Simulation summary

rs-GaN with 4.17 cation% Zn and 4.17 cation% Si, fully relaxed Ga44Zn2Si2N48 supercell, one special quasi-random structure
functional: r2SCAN
remark: the same calculation in r2SCAN+rVV10 missed its lab check
energy relative to the wurtzite phase: 936.3 meV per formula unit

junction of two fcc Cu(001) electrodes with 7 O atoms per nm² between them, layers listed bottom to top, close-packed directions aligned
functional: PBEsol + Landauer transport
remark: the same calculation in r2SCAN missed its lab check on sharp joins of pure metals; an idealized interface
area-normalized resistance: 0.833 fΩ m²
mean probability of electron backscattering at the interface: 48.1 %
Landauer G/A: 0.5776 ×10¹⁵ S/m²

amorphous indium-gallium oxide (3:1 In:Ga), O atom (bonded to 3 In and 1 Ga; 3.77 Å from the defect) at interstitial H (charge -1; as a hydroxyl; nearest metals In at 2.6 Å, In at 2.8 Å, In at 2.8 Å, In at 2.9 Å and Ga at 3.0 Å)
functional: r2SCAN
remark: such values missed their lab check; a learned potential made the glass; the structure isn't a minimum in HSE06; it may ionize in a larger cell; metals trap two of the electrons, and in HSE06 such forms are almost never as stable as charge +1; includes a lasting rearrangement of the glass
C_Q(¹⁷O): -2.81 MHz
electric field gradient asymmetry parameter: 0.64

cubic ruthenium monoaluminide (RuAl) (Pm-3m, no. 221), glide on (110) with slip vector 1/2[1-11], normal strain of −3% across the plane (negative = compressive), σ⊥ held at the resulting value and its work included
functional: r2SCAN
remark: not checked against measurements; this method probably overstates the magnetism
unstable stacking-fault energy, relaxed only along the normal: 1357 mJ/m²
u_max/u_slip on the γ-line, with relaxation only perpendicular to the slip plane: 0.54
ideal shear strength (atoms relaxed only normal to the slip plane): 16.14 GPa
generalized stacking fault energy (GSFE) at the end of the slip path, relaxed only normal to the fault plane: 904 mJ/m²

O-deficient site (V_O) with added H close to the a-HfO2/a-InGaZn4O7 interface, depth in a-InGaZn4O7 = 2.7 Å, relative to interface 1
functional: TASK
remark: one site in one model; the glass itself may hold the carrier; the passivant doesn't stay bonded at the defect; includes a wider rearrangement of the stack; the same calculation in HSE06 missed its lab check
(+3/+1) charge transition level above the VBM of amorphous InGaZn4O7: 1.92 eV

amorphous indium-gallium oxide (1:1 In:Ga), O atom (bonded to 4 In; 3.23 Å from the defect) at an O vacancy holding one H (charge +1; as H on metal; the missing O was bonded to 2 In and 1 Ga; nearest metals In at 1.8 Å, In at 2.0 Å, Ga at 2.8 Å, In at 3.6 Å and Ga at 3.7 Å)
functional: r2SCAN
remark: not checked against measurements; a learned potential made the glass; includes a lasting rearrangement of the glass; without the cell's charged background, about 0.2 eV higher per unit of positive charge; with the core hole its sign may differ
O 1s binding energy shift in the initial-state approximation, relative to the O mean in the pristine film: -0.36 eV
initial-state O 1s core-level binding energy shift relative to the same atom in the defect-free structure: 0.03 eV

single N2 molecule on freestanding graphene with a pore formed by removing one six-carbon ring and substituting O for the 6 edge atoms, at the transition state for permeation
functional: r2SCAN+rVV10
center-of-mass distance from the midplane of the sheet: 0.01 Å
lateral distance of the center of mass from the defect center: 0.00 Å
acute angle between the molecule's axis and the sheet's normal: 0 degrees
charge carried by the molecule according to Bader partitioning: 0.00 e
minimum molecule–sheet distance d(N_mol–O_sheet): 2.88 Å
N-N bond length in the molecule: 1.097 Å

F in place of O at the 180° domain wall on (100) in polar orthorhombic (Pca21) Hf0.5Zr0.5O2, with the tetragonal pattern reversed and the polar layers in register, cations ordered in planes that alternate along c, charge +1, defect at (0.25, 0.75, 0.25) of the non-polar parent's cell, 3-fold O site, one defect per 51 Å² of wall, wall moving with oxygen crossing the cation plane
functional: r2SCAN+rVV10
remark: not checked against measurements
domain-wall motion barrier without the defect, for the same wall area: 0.112 eV

bare TiN(100), reaction BuNH2 → C4H10N* + H* (by N-H scission, with the H going to the surface's N; BuNH2 = butylamine), 1.16 nm² cell, gas at 10 Pa
functional: transition-state theory on rev-vdW-DF2//r2SCAN+rVV10
remark: this method missed its lab check on sticking probabilities
log10 of the rate constant from the adsorbed state in s⁻¹ at 250 °C: 4.1

initially bare amorphous InGaZnO4, after adsorbing 1.7 HCl per nm², 1.16 nm² cell
functional: r2SCAN+rVV10
remark: a rebuilt layer, which a real surface needn't reach; from a provisional projection; one patch of a glass that a learned potential made
average H–O ICOHP of added H bonded to 1 O: -9.23 eV
average covalent bond order ICOBI between H and O for newly added H bonded to 1 O: 0.77

4H-carborundum, K_Si center, at the 2a Wyckoff position, CN = 4 (C), d_avg = 1.88 Å, Δμi = 0 for all exchanged species, referenced to the pure elements
functional: HSE06
remark: not checked against measurements
charge-state -3 formation energy (EF at the VB maximum): 16.17 eV

F at the grain boundary of a Σ3 (110) twist bicrystal of bcc Mo, interstitial, 1.19 solute atoms/nm²
functional: r2SCAN + Landauer transport
remark: this method missed its lab check on pure metals' clean boundaries; may not be converged
solute-induced increase in specific grain boundary resistance: 0.132 fΩ m²
area-normalized resistance: 0.892 fΩ m²
mean probability of electron backscattering at the interface: 50.8 %
Landauer G/A: 0.5693 ×10¹⁵ S/m²

gaseous HfF2(NH3), name: amminedifluorohafnium
functional: PBE0-D3(BJ)//ωB97X-D3(BJ)
remark: not checked against measurements; the spin-orbit correction may lower a closed shell slightly too much
IP_vert: 6.25 eV
adiabatic ionization energy (AIE): 5.82 eV
vertical electron affinity (VEA): 0.36 eV
adiabatic electron affinity (anion is a weakly bound complex of fragments): 0.21 eV

a free-standing (111) film of 5 cation layers cut from polar orthorhombic (Pca21) Hf0.5Zr0.5O2, polar axis c, Hf and Zr in alternate planes, at -1.5% biaxial strain, with 1 × (OH⁻ added on the positive face and H⁺ added on the negative face) per 44 Å² cell
functional: r2SCAN+rVV10
remark: not checked against measurements
effective coordination number CN_eff for cation plane 1, starting from the surface with positive polarization charge: 6.1
effective coordination number CN_eff for cation plane 2, starting from the surface with positive polarization charge: 6.8
effective coordination number CN_eff for cation plane 3, starting from the surface with positive polarization charge: 6.8
effective coordination number CN_eff for cation plane 4, starting from the surface with positive polarization charge: 6.8
effective coordination number CN_eff for cation plane 5, starting from the surface with positive polarization charge: 5.9

amorphous InGaZnO_x (In/Ga/Zn molar ratio 1/1/4), O atom (bonded to 1 Ga and 3 Zn; 3.70 Å from the defect) at interstitial H (charge -1; as a hydroxyl; nearest metals Ga at 2.4 Å, Zn at 2.5 Å, Zn at 2.6 Å, Ga at 2.8 Å and Ga at 3.0 Å)
functional: HSE06 on r2SCAN geometries
remark: such values missed their lab check; a learned potential made the glass; it may ionize in a larger cell; metals trap two of the electrons, and in HSE06 such forms are almost never as stable as charge +1
C_Q(¹⁷O): -2.99 MHz

Si(100)-(2×1)-H with singly H-terminated dimer atoms, reaction Si-H* + Ru(EtCp)(dmpd) → Si-Ru(EtCp)* + Hdmpd (ligand exchange on a hydrogen-ended surface; dmpd = 2,4-dimethylpentadienyl), 1.18 nm² surface cell
functional: RPBE//r2SCAN+rVV10
remark: not checked against measurements
ΔE_ads before reaction (negative if bound): 0.36 eV
reaction energy ΔE, separated reactants → separated products: 0.78 eV
reaction energy for the lowest-energy site found, between separated reactants and separated products: 0.90 eV
energy of reaction from isolated reactants to adsorbed products, before any product desorbs: 1.03 eV
product desorption energy: -0.25 eV

beta-Si3N4 (P63/m), C on N's site, on the 2c site with 3 Si neighbours at a mean 1.73 Å, with the pure elements as reservoirs
functional: HSE06
remark: not checked against measurements
defect formation energy E^f for a mid-gap Fermi level: 3.18 eV
preferred defect charge q with the electron chemical potential at mid-gap: -1 e
charge-state +1 formation energy (EF at the VB maximum): 2.48 eV
charge-state 0 formation energy (EF at the VB maximum): 3.61 eV
charge-state -1 formation energy (EF at the VB maximum): 6.07 eV

interstitial oxygen in amorphous indium gallium zinc oxide (In:Ga:Zn = 1:4:1), charge -2, as an oxide ion, with O bonded to Ga at 1.84 Å, Ga at 1.96 Å, In at 2.06 Å
functional: r2SCAN
remark: a learned potential made the glass
maximum harmonic wavenumber ν̃_max of the defect atoms, host held fixed: 624 1/cm
Bader charge of that O: -1.30 e

amorphous gallium-zinc oxide (2:1 Ga:Zn), 11 O atoms (those within 4 Å of the defect) at interstitial H (charge -1; as H on metal; nearest metals Zn at 1.7 Å, Zn at 1.8 Å, Zn at 1.9 Å, Ga at 3.1 Å and Ga at 3.5 Å)
functional: r2SCAN
remark: not checked against measurements; a learned potential made the glass; usually not the lowest form at this charge; includes a lasting rearrangement of the glass; without the cell's charged background, about 0.2 eV higher per unit of positive charge
site-averaged initial-state O 1s CLBE shift relative to the same sites without the defect: 0.15 eV

vacancy-compensated Tm-doped HfO2 (monoclinic, P21/c) with 12.5% Tm on cation sites and 3.12% vacancies on O sites, fully relaxed Hf28Tm4O62 supercell, one special quasi-random structure
functional: HSE06
remark: not checked against measurements; 4f levels left out
computed band gap (counting any defect levels): 5.27 eV

amorphous Ta2O5 surface with an OH density of 4.7 nm⁻², reaction O-H* + MoO2Cl2 → O-MoO2Cl* + HCl at a full inhibitor layer of acetic acid (bound by AcOH + OH* → C2H3O2* + H2O; 3.9 per nm²), less one molecule per cell,, at a gas pressure of 10 Pa, in a 1.27 nm² simulation cell
functional: transition-state theory on optB88-vdW//r2SCAN+rVV10
remark: not checked against measurements; from a constrained structure, not a true saddle; one patch of a glass that a learned potential made; the slab has a lower form; with estimated vibrations
activation energy of the reaction from the adsorbed state, from the local Arrhenius slope at 400 °C: 1.33 eV
log10 of the rate constant from the adsorbed state in s⁻¹ at 400 °C: 3.3
log10 of the reaction probability at 400 °C: -2.5

the reaction Al(N(CH3)2)3Cl* → Al(N(CH3)2)2Cl* + N(CH3)2* on Al/Ir-terminated IrAl(110)
functional: rev-vdW-DF2
remark: DFT didn't follow the whole path
Al-N separation at the saddle point for the dissociating bond: 2.00 Å
modulus of the imaginary harmonic frequency of the transition structure on a rigid slab: 43 1/cm
net Bader charge of the adsorbate at the transition state: -0.90 e
ZPE correction to the forward barrier: -0.05 eV

the gas-phase dissociative electron attachment e⁻ + ZnMe(SiCl3) → Zn(SiCl3)⁻ + CH3
functional: r2SCAN-D4//ωB97X-D3(BJ)
remark: not checked against measurements
minimum energy thermochemically required for the reaction at 0 K: 0.59 eV

the reaction COH* → OH* + C* on Si/Ti-terminated Ti5Si3(0001)
functional: RPBE//rev-vdW-DF2
remark: not checked against measurements; the program warned about an electronic state; its magnetic state may differ from rev-vdW-DF2's
reaction energy with each species adsorbed separately: -1.96 eV

interstitial C near the interface of SiO2 on the polar faces of 4H-SiC, 2.2 Å into the amorphous SiO2 from interface 2, the C face, (000-1), of 4H-SiC against SiO2, bonded to 2 O + 1 Si at charge +2, bonded to 1 O + 2 Si at charge -2
functional: TASK
remark: one site in one model; a metastable level in HSE06; includes a wider rearrangement of the stack; the same calculation in HSE06 missed its lab check
E(+1/0) − EV in terms of the 4H-SiC valence band edge: 0.50 eV

one Ti atom on free-standing monolayer 1T-HfS2 with one S vacancy in the upper face
functional: RPBE on r2SCAN+rVV10 geometries
remark: the same calculation in r2SCAN+rVV10 missed its lab check; may not be converged
ΔETS for atom permeation, referenced to the gas-phase atom: -1.88 eV
energy at the through-sheet saddle point with respect to an adatom on the defect-free sheet: 2.18 eV

amorphous Ga-Zn oxide (Ga:Zn = 1:1), Zn atom (neighbours O at 1.89, 1.95 and 2.01 Å; nearest metal Ga at 2.62 Å; 2.51 Å from the defect) at an O vacancy holding one H (charge 0; as H on metal; the missing O was bonded to 2 Ga and 1 Zn; nearest metals Ga at 1.6 Å, Ga at 1.9 Å, Zn at 2.5 Å, Zn at 3.0 Å and Zn at 3.3 Å)
functional: r2SCAN
remark: not checked against measurements; a learned potential made the glass; the isotropic part lacks core polarization; this form is never the stable one in HSE06
isotropic ⁶⁷Zn hyperfine coupling constant: 110 MHz
principal ⁶⁷Zn HFCC (smallest in magnitude): 97.0 MHz
zinc-67 principal hyperfine parameter A of intermediate magnitude: 100 MHz
⁶⁷Zn hyperfine principal value (largest in magnitude): 133 MHz

amorphous InGaZnO_x (In/Ga/Zn molar ratio 1/2/1), In atom (neighbours O at 2.08, 2.13, 2.14, 2.18 and 2.20 Å; H at 2.09 Å; nearest metal Ga at 2.91 Å; 2.09 Å from the defect) at an O vacancy holding two H (charge +1; as H2; the missing O was bonded to 2 In, 1 Ga and 1 Zn; nearest metals Zn at 2.3 Å, In at 2.3 Å, In at 2.5 Å, Ga at 2.5 Å and In at 3.3 Å)
functional: r2SCAN
remark: not checked against measurements; a learned potential made the glass; this method's Ga and In couplings were 30 to 70% too small in two measured radicals; the isotropic part lacks core polarization; this form is never the stable one in HSE06
¹¹⁵In hyperfine tensor average (Axx + Ayy + Azz)/3: 424 MHz
smallest-magnitude principal value of the ¹¹⁵In hyperfine tensor: 392 MHz
principal ¹¹⁵In hyperfine coupling constant of intermediate magnitude: 395 MHz
principal value of A(¹¹⁵In) with the largest magnitude: 486 MHz

Ru (0001), bare, reaction Ru(cymene)(chd) → C16H21Ru* + H* (by C-H scission; Ru(cymene)(chd) = (1,3-cyclohexadiene)(p-cymene)ruthenium), at a gas pressure of 10 Pa, in a 1.01 nm² simulation cell
functional: transition-state theory on optB88-vdW//r2SCAN+rVV10
remark: r2SCAN+rVV10 missed its lab check on sticking probabilities; a higher saddle may lie on the way; crowded by its periodic images; with estimated vibrations
log10 kr (reverse reaction, kr in s⁻¹) at 250 °C: 4.5
log10 of the reaction probability at 250 °C: 0.0

amorphous In2O3, O atom (neighbours In at 2.17 Å (which has 5 O), In at 2.22 Å (5 O), In at 2.28 Å (4 O), In at 2.32 Å (6 O); 3.64 Å from the defect) at an O vacancy (charge 0; the missing O was bonded to 3 In; nearest metals In at 1.5 Å, In at 1.8 Å, In at 3.0 Å, In at 3.6 Å and In at 3.7 Å), 1 eV broadening, energy scale calibrated to ZnO's measured peak
functional: r2SCAN with a full core hole
remark: such values missed their lab check; a learned potential made the glass
onset energy of the oxygen K-edge NEXAFS spectrum at the 0.25 Mb level: 531.49 eV
centroid energy of the O K-edge absorption spectrum between 528 and 548 eV: 537.64 eV
location of the 1st of 2 maxima in the O K-edge absorption cross-section: 533.4 eV
position of the 2nd of 2 oxygen K-edge absorption peaks: 537.0 eV

tetragonal hafnium(IV) oxide (HfO2) (P4_2/nmc, no. 137), As_O center
functional: r2SCAN with HSE06 band edges
remark: an unsure finite-size correction; the host's gap may be too narrow; this method missed its lab check
trap level Et − Ev (+7/+5): 3.05 eV
trap depth Ec − Et (+7/+5): 3.31 eV

isolated Cd⁰–Sb⁰ atom pair, lowest-energy state found, zero impact parameter, as a function of c.m. collision energy
functional: scalar-relativistic PBE0
remark: not checked against measurements
r_min at 1000 eV: 0.724 Å
r_min at 3000 eV: 0.524 Å